Computed values

When ordered W0.5Mo0.5S2 (space group P-6m2) is calculated with r2SCAN+D3(BJ), the cell parameter a is 3.169 Å and the c is 12.36 Å.